Computed values

rev-vdW-DF2 predicts that C2H6_ads on nickel (111) (remark: this method missed its lab check on binding energies) has a harmonic free energy of adsorption at 10 Pa (200 °C) of 0.71 eV, a harmonic free energy of adsorption at 10 Pa (300 °C) of 0.90 eV and a harmonic free energy of adsorption at 10 Pa (400 °C) of 1.08 eV.
r2SCAN+rVV10//rev-vdW-DF2 gives Al(CH3)2F on the Al/Ir-terminated (110) surface of IrAl (remark: the same calculation in rev-vdW-DF2 missed its lab check on binding energies) a harmonic free energy of adsorption at 10 Pa (200 °C) of -0.94 eV, a harmonic free energy of adsorption at 10 Pa (300 °C) of -0.65 eV and a harmonic free energy of adsorption at 10 Pa (400 °C) of -0.37 eV.
r2SCAN+rVV10//rev-vdW-DF2 predicts that Al(acac)(CH3)2 on the Mo(111) surface (acac: acetylacetonate) (remark: the same calculation in rev-vdW-DF2 missed its lab check on binding energies) has a harmonic free energy of adsorption at 10 Pa (200 °C) of -2.08 eV, a harmonic free energy of adsorption at 10 Pa (300 °C) of -1.75 eV and a harmonic free energy of adsorption at 10 Pa (400 °C) of -1.42 eV.
rev-vdW-DF2 predicts that CH2NH on the Hf/N-terminated (100) surface of HfN (remark: this method missed its lab check on binding energies) has a harmonic free energy of adsorption at 10 Pa (200 °C) of -0.74 eV, a harmonic free energy of adsorption at 10 Pa (300 °C) of -0.49 eV and a harmonic free energy of adsorption at 10 Pa (400 °C) of -0.23 eV.